Calculated properties

gas-phase ion-pair formation e⁻ + EtCOOH → C2H5⁺ + HOCO⁻ + e⁻, parent molecule: propionic acid by r2SCAN-D4//ωB97X-D3(BJ) (remark: not checked against measurements) -> thermochemical onset at 0 K 10.71 eV
I-atom loss on electron ionization of gaseous CH2FI (products: CH2F⁺ + I + 2 e⁻) by B2GP-PLYP-D3(BJ)//ωB97X-D3(BJ) (remark: this method's mean absolute error is over its lab check's limit) -> thermochemical onset at 0 K 11.19 eV
gas-phase ion-pair formation e⁻ + Ge(tBu)Cl3 → GeCl3⁻ + tBu⁺ + e⁻ by B2GP-PLYP-D3(BJ)//ωB97X-D3(BJ) (remark: not checked against measurements) -> thermochemical onset at 0 K 6.10 eV
F⁻ production by DEA to gas-phase ReF6 with ReF5 as the neutral fragment by r2SCAN-D4//ωB97X-D3(BJ) (remark: not checked against measurements) -> thermochemical onset at 0 K 1.17 eV
gas-phase dissociative ionization e⁻ + ZnMeBr → ZnMe + Br⁺ + 2 e⁻ by CCSD(T)//ωB97X-D3(BJ) (remark: not checked against measurements) -> thermochemical onset at 0 K 15.86 eV
the gas-phase dissociative ionization e⁻ + BBr2(SH) → BBr(SH) + Br⁺ + 2 e⁻ by PBE0-D3(BJ)//ωB97X-D3(BJ) (remark: not checked against measurements) -> thermochemical onset at 0 K 15.93 eV
gas-phase electron-impact dissociative ionization Co(SiCl3)(CO)4 + e⁻ → CO⁺ + Co(SiCl3)(CO)3 + 2e⁻ by r2SCAN-D4//ωB97X-D3(BJ) (remark: not checked against measurements; the double hybrid and the other functionals disagree) -> thermochemical onset at 0 K 15.56 eV
the gas-phase dissociative ionization e⁻ + Mo(MeCp)(CO)2(NO) → Mo(CO)2(NO) + MeCp⁺ + 2 e⁻ by PBE0-D3(BJ)//ωB97X-D3(BJ) (remark: not checked against measurements; the double hybrid and the other functionals disagree; a ground state's spin is unsure) -> thermochemical onset at 0 K 12.81 eV